DFT results

* orthorhombic Ir-Ni compound Ir3Ni (space group Pmmm, #47), (110)-oriented surface, t_film = 4.4 Å: DFT-r2SCAN E_surf 2.4 J/m2
* Ti3RhCo4Ir4 (space group P2/m): DFT-HSE06 (remark: doubtful: the cell isn't fully relaxed) V/N 14 A^3/atom
* rhombohedral In5NAs3Sb (space group R3m, #160): PET-OMAD-S (machine-learned potential) bulk elastic modulus 55 GPa
* rhombohedral Ca-Pt-Ag compound Ca4Pt3Ag (space group R-3m, #166): r2SCAN+SOC (remark: doubtful: it includes the strain energy of another functional's geometry) formation enthalpy -0.8 eV/atom
* hexagonal scandium vanadium boride (ScV3B8) (space group P6/mmm, #191), neutral B vacancy (site 1 of 2), vs. pure elements, 48 atoms/cell: DFT-r2SCAN defect formation energy 2.6 eV
* rhombohedral Sr-Cu-Al compound SrCuAl2 (space group R-3m, #166), Zr on the Sr site, site fraction 1/8: DFT-PBEsol N(E) within ~0.4 eV of EF 0.556 states/eV per atom
* triclinic Cd6S4SeTe (space group P1, #1), Ga on the Cd site (next to 3 S and 1 Se), site fraction 1/24: DFT-HSE06 theoretical largest Eg near the Fermi energy 0.928 eV, theoretical energy separation between the highest filled and lowest empty states 0.000 eV
* trigonal lanthanum yttrium copper oxide (LaYCu2O4) (space group P-3m1, #164), S on the O site (site 2 of 2), site fraction 1/16: DFT-HSE06 theoretical largest Eg near the Fermi energy 3.744 eV, theoretical energy separation between the highest filled and lowest empty states 3.744 eV